{"formula": "monoclinic Sc7Cl10", "sg": "C2/m, no. 12", "case": "under biaxial strain of -1.5% in the (001) plane, other dimensions fixed", "xc": "PBEsol", "electronic DOS in a window of about ±0.4 eV centered on the Fermi energy [states/eV per atom]": 0.552, "elastic strain energy [meV atom⁻¹]": 2.093, "average in-plane stress (σxx + σyy)/2 (tensile > 0) [GPa]": -0.973}
{"formula": "orthorhombic Rh5CoAl6", "sg": "Cmmm, no. 65", "xc": "r2SCAN", "remark": "doubtful", "electronic DOS in a window of about ±0.4 eV centered on the Fermi energy [states/eV per atom]": 0.293}
{"formula": "cubic Hf4Co7Ge6", "sg": "Im-3m, no. 229", "case": "under an applied pressure of 2.5 GPa", "xc": "PBE", "remark": "doubtful: the average over energy may be far from the value at the Fermi level itself, and can even change the other way", "electronic DOS in a window of about ±0.4 eV centered on the Fermi energy [states/eV per atom]": 0.435}
{"formula": "rhombohedral CoNi4Si10", "sg": "R-3m, no. 166", "case": "+2% strain along [0001], no Poisson relaxation", "xc": "PBEsol", "electronic DOS in a window of about ±0.4 eV centered on the Fermi energy [states/eV per atom]": 0.242, "elastic strain energy [meV atom⁻¹]": 4.503, "σ_uniaxial (tensile > 0) [GPa]": 5.420}
{"formula": "trigonal AuCu2Bi3", "sg": "P-3m1, no. 164", "xc": "LAK", "electronic DOS in a window of about ±0.4 eV centered on the Fermi energy [states/eV per atom]": 0.448}
{"formula": "ZrTi7Si8", "sg": "Pmmm", "xc": "PBE", "electronic DOS in a window of about ±0.4 eV centered on the Fermi energy [states/eV per atom]": 0.590}
{"formula": "hexagonal WS3", "sg": "P6/mmm, no. 191", "case": "under an applied pressure of 4 GPa", "xc": "PBE", "electronic DOS in a window of about ±0.4 eV centered on the Fermi energy [states/eV per atom]": 0.518}
{"formula": "monoclinic NiAgIn2", "sg": "C2/m, no. 12", "xc": "PBE", "electronic DOS in a window of about ±0.4 eV centered on the Fermi energy [states/eV per atom]": 0.398}
{"formula": "orthorhombic Si5C7", "sg": "Amm2, no. 38", "case": "under an applied pressure of 1 GPa", "xc": "SCAN", "electronic DOS in a window of about ±0.4 eV centered on the Fermi energy [states/eV per atom]": 0.230}
{"formula": "rutile VO2", "sg": "P4_2/mnm, no. 136", "case": "magnetic ordering: ferromagnetic", "xc": "PBE", "electronic DOS in a window of about ±0.4 eV centered on the Fermi energy [states/eV per atom]": 0.544, "degree of spin polarisation around EF [%]": 85.33, "maximum atom-resolved spin moment [μB]": 1.051}
{"formula": "orthorhombic AgGaTe2", "sg": "Ama2, no. 40", "xc": "PBEsol", "electronic DOS in a window of about ±0.4 eV centered on the Fermi energy [states/eV per atom]": 0.164, "relative energy vs. I-42d ordering [meV atom⁻¹]": 46.08}
{"formula": "hexagonal CuSe", "xc": "PBEsol+D3(BJ)", "electronic DOS in a window of about ±0.4 eV centered on the Fermi energy [states/eV per atom]": 0.342}